Calculated properties

crystal; symmetry; system; theory; remark; magnetic moment [μB/atom]
gamma′-TiCo3; -; +2.4% (110) biaxial strain, out-of-plane dimension fixed; DFT (LDA); -; 0.65
Ba2Cu2MnO2Se2; I4/mmm; -; DFT (LDA); -; 0.48
orthorhombic Ca2VO3; Immm; -; PBEsol+U+SOC; -; 0.00
FePtPdCu; F222; -; DFT (LDA); -; 0.95
Ti3Ru; Fm-3m; -; LDA (VWN); -; 0.00
orthorhombic Y2MnRe3Al4C2; Fmmm; -; vdW-DF-cx; -; 0.11
cubic CoPdSi; F-43m; constrained to the IrPdSi lattice; r2SCAN+rVV10; -; 0.13
FeSc3N; Pm-3m; -; r2SCAN+SOC; doubtful; 0.15
orthorhombic VClBr3; Pmn2_1; under 3 GPa pressure; rVV10; -; 0.20
trigonal MnCdZnO3; P-3m1; -; PBEsol+SOC; not the ground state; 0.83
Mg2Er; Fd-3m; -; PBEsol+SOC; -; 0.76
cubic CaMgAgEu; F-43m; -; SOGGA; not the ground state; 1.80